{"compound": "orthorhombic LaMg7Ag5", "space_group": "Imm2", "method": "DFT-r2SCAN", "electronic density of states at the Fermi level N(E_F) [per eV per atom]": 0.54}
{"compound": "CrMn4Ru", "space_group": "C2", "method": "DFT-r2SCAN", "electronic density of states at the Fermi level N(E_F) [per eV per atom]": 0.64}
{"compound": "tetragonal Hg2AuInS4", "space_group": "I-42m", "method": "r2SCAN+rVV10", "electronic density of states at the Fermi level N(E_F) [per eV per atom]": 0.006}
{"compound": "orthorhombic Ag3Au5", "space_group": "Cmmm", "method": "DFT-r2SCAN", "electronic density of states at the Fermi level N(E_F) [per eV per atom]": 0.25}
{"compound": "orthorhombic MnAu5Zn6", "space_group": "Immm", "method": "DFT-r2SCAN", "electronic density of states at the Fermi level N(E_F) [per eV per atom]": 0.28}
{"compound": "YCu3Ga4", "space_group": "P4/mmm", "method": "DFT-r2SCAN", "electronic density of states at the Fermi level N(E_F) [per eV per atom]": 0.37}
{"compound": "hexagonal Sc3Pt3Zn2", "space_group": "P63/mcm", "method": "DFT-r2SCAN", "electronic density of states at the Fermi level N(E_F) [per eV per atom]": 0.59}
{"compound": "Sc4Zr2C3S3", "space_group": "C2/c", "method": "DFT-r2SCAN", "electronic density of states at the Fermi level N(E_F) [per eV per atom]": 0.29}
{"compound": "Ca6ZnIn5", "space_group": "Cmmm", "method": "DFT-r2SCAN", "electronic density of states at the Fermi level N(E_F) [per eV per atom]": 0.43}
{"compound": "Ti5Si", "space_group": "P-62m", "method": "DFT-r2SCAN", "electronic density of states at the Fermi level N(E_F) [per eV per atom]": 1.04}
{"compound": "tetragonal BaRuInP", "space_group": "P4/nmm", "method": "r2SCAN+rVV10", "electronic density of states at the Fermi level N(E_F) [per eV per atom]": 0.26}
{"compound": "trigonal YPd2ZnGa2", "space_group": "P-3m1", "method": "DFT-r2SCAN", "electronic density of states at the Fermi level N(E_F) [per eV per atom]": 0.39}